Computed values

According to HSE06+D3(BJ), ScSeF (C2/m) (with the lattice vectors of InSeF) has a lowest optical phonon at the zone centre (negative if imaginary) of 80.59 cm⁻¹.